Calculated properties

Formula, Case, Functional, Remark, Result
"Si0.5Ge0.5(100) (2×1), H-capped on every dimer atom, with 3.3 nm⁻² of extra O added", "recoil ejection of SiH from the surface, kick along the outward normal to the group SiH as a whole, which has 1 Si-Ge and 2 Si-O bonds to the surface and whose Si lies 1.36 Å below the highest atom, 1.22 nm² cell at 0 K, one trajectory after a recoil of 15.58 eV", r²SCAN molecular dynamics, -, rise of the SiH (at 66.25 fs) 3.52 Å; rise of the SiH (at 86.55 fs) 4.00 Å
amorphous gallium zinc oxide with an atomic Ga:Zn ratio of 1:5, "Ga atom (with a share of the trapped electrons; neighbours O at 1.87, 1.91 and 1.96 Å; nearest metal Zn at 2.48 Å; 4.16 Å from the defect) at interstitial H (charge -1; as a hydroxyl; nearest metals Zn at 2.4 Å, Zn at 2.5 Å, Zn at 2.5 Å, Zn at 2.6 Å and Ga at 2.8 Å)", DFT (r2SCAN), "a learned potential made the glass; metals trap two of the electrons, and in HSE06 such forms are almost never as stable as charge +1; includes a lasting rearrangement of the glass", gain of s electrons in the atom's sphere (relative to the same atom without the defect) 0.11
α-Ge, "Au_Ge, at the measured lattice, charge 0, spin 1/2, about Cs symmetry, nucleus: Au with 4 Ge at 2.42 to 2.48 Å, part of the defect, 2.48 Å from the atom with the most spin", DD-PBE0 on HSE06 geometries, sensitive to the k-mesh, net spin on the atom (in its Voronoi cell) 0.129 electrons
hafnon (HfSiO4), Pt_i, DD-RSH-CAM, "a lower state may be missing; spin-orbit coupling matters here, and is left out; less sure for a partly filled d or f shell; a charge may not be stable; this method missed its lab check", transition level above valence band (+4/+3) 2.31 eV; transition level below conduction band (+4/+3) 6.58 eV; transition level above valence band (+3/+2) 2.54 eV; transition level below conduction band (+3/+2) 6.36 eV
"hydroxylated monoclinic ZrO2(-111), with 4.5 bridging OH per nm²", "surface Zr atom (bonded to 6 O, and to C of the adsorbate; 1.6 Å below the adsorbate-free surface's top heavy atom) beside intact adsorbed pyrrole, coverage 0.75 per nm²", PBEsol ΔSCF on r²SCAN+rVV10 geometries, "its lab check passed, but had no case like this; its calibration, in a metal, may not carry over; less sure for a transition metal in a compound", "core-level Zr 3d5/2 binding energy (from the vacuum level of the adsorbate-free surface, calibrated to one measured line) 185.58 eV"
a-In–Ga–Zn–O with cation ratio In:Ga:Zn = 4:1:1, "O atom (neighbours In at 2.06 Å (which has 5 O), Zn at 2.13 Å (5 O), In at 2.15 Å (6 O), In at 2.29 Å (7 O)), defect-free, quenched sample 7, 1 eV broadening, energy scale calibrated to ZnO's measured peak", LAK with a full core hole on r²SCAN geometries, not checked against measurements; a learned potential made the glass, peak cross-section of the O K-edge absorption (1st of 2 peaks) 1.06 Mb; peak cross-section of the O K-edge absorption (2nd of 2 peaks) 0.76 Mb
the gas-phase oxidative addition RhH(PF3)3 + H2O → RhH2(OH)(PF3)3, -, ωB97M-V//ωB97X-D3(BJ), -, Eckart tunneling factor at the highest transition state (100 °C) 2.8; Eckart tunneling factor at the highest transition state (200 °C) 1.8; Eckart tunneling factor at the highest transition state (300 °C) 1.5; Eckart tunneling factor at the highest transition state (400 °C) 1.3
CH3OH adsorbed on Mo(321) with a precoverage of 2.7 CH2CHCH2 nm⁻², 1.11 nm² cell, rev-vdW-DF2, -, shortest bond from adsorbate O to surface Mo 2.35 Å; longest C-H bond length within the adsorbate 1.10 Å; C-O bond length within the adsorbate 1.45 Å; O-H bond length within the adsorbate 1.01 Å